DFT-PBEsol predicts that Pb5STe4 (space group I4/mmm) (remark: doubtful: the gap is so narrow that the bands may be inverted) has an electron band mass of 0.16 m_0.
GFN1-xTB (tight binding) predicts that an ultrathin sheet of WMo3S8 has an electron band mass of 0.52 m_0.
DFT (LDA) predicts that TiSiO4 (space group P-3m1) has an electron band mass of 1.17 m_0.
DFT (LDA) predicts that cubic CaF2 has an electron band mass of 0.55 m_0.
LAK predicts that LaLuY2O6 (space group Pm) has an electron band mass of 1.21 m_0.
rev-vdW-DF2 gives SiC (space group P-6m2) (+2.4% biaxial strain in the (0001) plane) an electron band mass of 0.36 m_0. Experimentally, unstrained SiC (α, wurtzite, P63mc) has an electron mass of 0.6 m_e.
BLYP+D3(BJ) gives Sn2S3Se (space group Cm) (-1.2% biaxial strain in the (100) plane) (remark: doubtful) an electron band mass of 0.32 m_0.
PBE+D3(BJ)-ATM predicts that In2GaAlS6 (space group P-6m2) has an electron band mass of 0.09 m_0.
DFT (r2SCAN) predicts that Zn4S3Te (space group Cm) (-2% biaxial strain in the (001) plane) has an electron band mass of 0.20 m_0.
DFT-PBE predicts that InAl4BN6 (space group P3m1) has an electron band mass of 0.43 m_0.
PBEsol+D3(BJ) gives Ge3Si3N8 (space group C2) (+1.6% biaxial strain in the (001) plane) an electron band mass of 0.34 m_0.
DFT-PBEsol predicts that MgZnSn2O6 (space group R3) (at 4 GPa) has an electron band mass of 0.24 m_0.
DFT (r2SCAN) predicts that H4MnO2Br2 (space group C2/m) (+3% uniaxial strain along [010], other dimensions held) (remark: not the ground state; doubtful) has an electron band mass of 1.91 m_0.
DFT-PBE gives MnO2 (space group P4_2nm) (at 4 GPa) an electron band mass of 1.35 m_0.
DFT-PBEsol gives Mg2Cd4Se3Te3 (space group P3m1) (-2.4% uniaxial strain along [11-20]) an electron band mass of 0.09 m_0.
DFT-PBEsol gives In3AlP2As2 (space group Cm) (+3% biaxial strain in the (100) plane) an electron band mass of 0.04 m_0.
PBE+D3(BJ) gives Na2Cd3Te4 (space group P-43m) an electron band mass of 0.11 m_0.
PW91 predicts that InAl2P2Sb (space group P3m1) has an electron band mass of 0.12 m_0.
DFT-PBEsol gives In5AlP6 (space group Cm) (+3% uniaxial strain along [001], other dimensions held) an electron band mass of 0.06 m_0.
DFT-PBE predicts that ScLuO3 (space group R3) has an electron band mass of 4.32 m_0.
GLLB-SC predicts that Si3CO8 (space group C2) (-0.75% biaxial strain in the (001) plane) has an electron band mass of 0.56 m_0.
LAK predicts that YGa2AlN4 (space group Pm) has an electron band mass of 0.22 m_0.
DFT (r2SCAN) gives Ga3AlN4 (space group Cm) an electron band mass of 0.22 m_0.
mBJ gives BaSrF4 (space group P4/mmm) an electron band mass of 1.61 m_0.
GLLB-SC predicts that CdS (space group P6_3mc) (at 4.5 GPa) has an electron band mass of 0.17 m_0. Experimentally, CdS (wurtzite, P63mc) at ambient pressure has an electron mass of 0.21 m_e (300 K).
PBE+D3(BJ) gives In3GaSe3S (space group P3m1) an electron band mass of 0.09 m_0.
DFT (LDA) gives SnMgO2 (space group P4mm) (at 4 GPa) an electron band mass of 0.43 m_0.
DFT-PBEsol predicts that Cs2ClBr (space group C2/m) has an electron band mass of 0.38 m_0.
DFT-PBEsol gives MgZn7O8 (space group Cm) (+3% uniaxial strain along [100], other dimensions held) an electron band mass of 0.15 m_0.
PBE+D3(BJ) gives Hf2SnS6 (space group P-3m1) an electron band mass of 0.50 m_0.
revPBE predicts that SnCO4 (space group I-4) has an electron band mass of 0.68 m_0.
DFT (r2SCAN) gives Sc4GeTe7 (space group P-3m1) an electron band mass of 0.67 m_0.